First-principles data

Q: What does LDA give for In3AlAs4 (P3m1) (remark: doubtful: the gap is so narrow that the bands may be crossed or inverted)?
A: The calculated bandgap energy is 0.1 eV.

Q: What does rSCAN give for Ca2AgAu (Amm2)?
A: The calculated bandgap energy is 0.0 eV.

Task: estimate the LDA result for LaAgSeS (P3m1).
Answer: calculated bandgap energy 1.6 eV

Q: What does GAM give for HfPd3Zn2 (P4/mmm)?
A: The calculated bandgap energy is 0.0 eV.

Q: What does HSE06+D3(BJ) give for WSTe (R3m) (-1.5% biaxial strain in (0001), no Poisson relaxation)?
A: The calculated bandgap energy is 1.1 eV.

Q: What does HSE give for Sn2PtS3Se3 (Cm) (under an applied pressure of 3 GPa)?
A: The calculated bandgap energy is 1.1 eV.

Task: estimate the HSE result for InGa2Al3P6 (Pmm2).
Answer: calculated bandgap energy 2.0 eV

Q: What does rVV10 give for Ga2Se2Te (R-3m) (+1% biaxial strain in the (0001) plane, other dimensions held)?
A: The calculated bandgap energy is 0.0 eV.